When the (111) surface plane of bcc Mo (10.0-Å-thick slab) is calculated with DFT (LDA), the average DOS within approximately ±0.2 eV of the Fermi level is 0.770 states/eV per atom.